DFT results

We ran PET-MAD-S 1.6 (machine-learned potential) on K2LiYI6 (R3) and found that its average volume per atom is 40.8 Å³/atom.

When tetragonal ZrRu2Ge (P4/mmm, #123) is calculated with GGA-PBEsol, the average volume per atom is 15.0 Å³/atom.

We ran HSE on YCoGa2 (Cmcm) and found that its average volume per atom is 17.1 Å³/atom.

When rhombohedral Sn4MgS5 (R-3m, #166) is calculated with N12, the average volume per atom is 22.7 Å³/atom.